formula & symmetry & case & method & remark & result \\
\hline
Zr5CN4 & C2/m & - & GGA-PBEsol & - & volume per atom 12.0 A^3/atom \\
Ga3PAs2 & P3m1, #156 & neutral V_As (site 2 of 2), 24-atom host supercell & PBEsol0 & doubtful & net spin magnetic moment per cell 0.500 μ_B; maximum spin magnetic moment on a single atom 0.056 μ_B \\
Bi4Sb2S9 & - & 2D form & vdW-DF-C09 & doubtful: it includes the strain energy of another functional's geometry & formation energy from the elements -0.41 eV atom⁻¹ \\
AlN & - & (11-20) surface, 4.7 Å slab & SCAN & doubtful: it includes the strain energy of another functional's geometry & specific surface energy 2.59 J m⁻² \\
VSeTe & P-3m1, #164 & 2D form, number of layers: 1 & LDA & - & near-Fermi-level density of states (DOS, window half-width ≈ 0.2 eV) 0.409 states/eV per atom; DOS spin polarization near EF -14.85 %; maximum spin magnetic moment on a single atom 1.095 μ_B \\
VBGe2 & P3m1, #156 & (11-20) surface, 7.2 Å slab & optB86b-vdW & - & computed Eg 0.00 eV \\
ordered Sn0.5Ge0.5Si2N4 & Pm, #6 & neutral V_Si (site 4 of 4), relative to the pure elements, supercell of 28 atoms & GGA-PBE & - & E_form 10.75 eV \\
hexagonal La2O3 & - & (0001) surface, 12.1 Å slab & PET-OMat-S (machine-learned potential) & - & specific surface energy 0.65 J m⁻² \\